Simulation summary

| compound | functional | shortest interatomic distance across the interface [Å] | interfacial dipole shift [eV] |
|---|---|---|---|
| Cu(111) (Fm-3m) deposited on Ca3SiO(100) (Pnma) | r2SCAN+rVV10 | 2.55 | 2.60 |
| Mg3Sb2(0001) (P-3m1) deposited on Si3Ge(110) (P-4m2) [diamond structure (100)] | r2SCAN+rVV10 | 2.55 | -1.17 |